| compound | space group | case | theory | remark | result |
|---|---|---|---|---|---|
| Pca2₁ HfO2 with an uncompensated oxygen-vacancy concentration of 3.12% of the O sublattice | - | (001) film at 0% biaxial strain, Hf32O62 cell, uniform polarization reversal through the tetragonal structure | HSE06 on r2SCAN+rVV10 geometries | - | calculated band-gap energy (at the transition state) 2.32 eV |
| germanium | Fd-3m | constant hydrostatic P = −2 GPa, tension ∥ [100], other σ_ij relaxed, σ and ε referenced to the state under P alone | r²SCAN | - | enthalpy per atom at 1% tensile strain relative to zero strain 0.7 meV atom⁻¹; enthalpy per atom at 2.5% tensile strain relative to zero strain 4.5 meV atom⁻¹; enthalpy per atom at 5% tensile strain relative to zero strain 18.1 meV atom⁻¹; enthalpy per atom at 7.5% tensile strain relative to zero strain 40.0 meV atom⁻¹; enthalpy per atom at 10% tensile strain relative to zero strain 69.8 meV atom⁻¹; enthalpy per atom at 12.5% tensile strain relative to zero strain 106.5 meV atom⁻¹ |
| the gas-phase dissociative ionization e⁻ + C6F14 → CF3CF2CF2CF2CF2CF2 + F⁺ + 2 e⁻ | - | parent molecule: perfluorohexane | ωB97M-V//ωB97X-D3(BJ) | - | thermodynamic threshold energy at 0 K 22.74 eV |
| V_O–S complex near the a-SiO2/a-InGaZnO4 interface, model 2 | - | 1.2 Å deep in a-InGaZnO4, measured from interface 1 | HISS | one site in one model; a metastable level in HSE06; the glass itself may hold the carrier; its depth differs with its charge; the same calculation in HSE06 missed its lab check | (+2/+1) charge transition level above the VBM of amorphous InGaZnO4 2.89 eV |
| hydroxylated monoclinic ZrO2(-111), with 4.5 bridging OH per nm² | - | reaction O-[C3H9Si]* + MoO2Cl2 → O-MoO2Cl* + [C3H9Si]Cl at a full inhibitor layer of (dimethylamino)trimethylsilane (bound by SiMe3(NMe2) + H* → SiC3H9* + C2H7N; 3.0 per nm²), 1.33 nm² cell | r2SCAN+rVV10 | - | interatomic distance between the reacting silicon and chlorine atoms at the transition state 2.41 Å; interatomic distance between the reacting molybdenum and oxygen atoms at the transition state 1.86 Å; interatomic distance between the reacting silicon and oxygen atoms at the transition state 1.91 Å; interatomic distance between the reacting molybdenum and chlorine atoms at the transition state 2.52 Å |
| 4H-SiC | P63mc | N on C's site next to interstitial N, 4H polytype, charge 0, Cs symmetry, local vibrational mode: the 2nd highest of 5 | r²SCAN | - | harmonic isotopic shift on replacing both ¹⁴N atoms of the defect with ¹⁵N -27.4 cm⁻¹ |
| a-In-Zn-O (cation ratio In:Zn = 1:3) | - | Zn atom (bonded to 4 O; 3.62 Å from the defect) at an O vacancy (charge 0; the missing O was bonded to 4 Zn; nearest metals Zn at 1.5 Å, Zn at 1.9 Å, Zn at 2.2 Å, Zn at 2.3 Å and Zn at 3.3 Å) | HSE06 on r2SCAN geometries | such values missed their lab check; a learned potential made the glass; includes a lasting rearrangement of the glass | ⁶⁷Zn quadrupolar coupling constant C_Q -18.5 MHz |
| interstitial O in amorphous Ga2O3 | - | at a site where it rests at charge 0 as a peroxide ion, with O bonded to Ga at 1.97 Å, Ga at 2.01 Å, and O bonded to Ga at 1.88 Å, Ga at 2.12 Å | HSE06 | a learned potential made the glass; not checked against measurements, and a related check on crystals missed; one site in one model | transition level ε(0/-2) measured from the VBM 1.85 eV |
| the aqueous cleavage of the Si-O bond of Si(OSiH3)(CH3)2-OSiH3 (a cluster model of a low-k organosilicate) by H3PO4 | - | 3 further explicit waters, etchant at 1 mol/L, direct path with no adduct | ωB97M-V/C-PCM//B3LYP-D4 | this method missed its lab check | largest free energy barrier at 25 °C measured from the reactants or any preceding minimum 99.8 kJ/mol; log10 of the reaction rate per bond in 1/s from the Eyring equation at 25 °C with 1 M etchant -4.7 |
| elementary step Al(C2H5)Cl* + * → AlCl* + C2H5* on Al-terminated Al3Ti(110) | - | - | harmonic transition-state theory on RPBE//rev-vdW-DF2 | - | decadic logarithm of the forward rate coefficient in s⁻¹ at 200 °C 7.8; decadic logarithm of the forward rate coefficient in s⁻¹ at 300 °C 8.6; decadic logarithm of the forward rate coefficient in s⁻¹ at 400 °C 9.1; log₁₀(k_−1/s⁻¹), reverse step, per site with θ = 1 for each reacting adsorbate, T = 300 °C 11.2 |
| reaction Ni(CH2CHCH2)(Cp)* → Ni(cyclo[CCHCHCHCH])(CH2CHCH2)* + H* on Ni(111) | - | - | r2SCAN+rVV10//rev-vdW-DF2 | the same calculation in rev-vdW-DF2 missed its lab check | E_a from the adsorbed reactant 0.50 eV; saddle-point energy with respect to the gaseous reactant -0.68 eV |
| loss of one H atom from adsorbed CH3C(C)CHC(C)CH to the Ru(0001) surface, leaving CH3C(C)CHC(C)C* and H* | - | - | r2SCAN+rVV10//rev-vdW-DF2 | the same calculation in rev-vdW-DF2 missed its lab check | E_a from the adsorbed reactant 0.58 eV |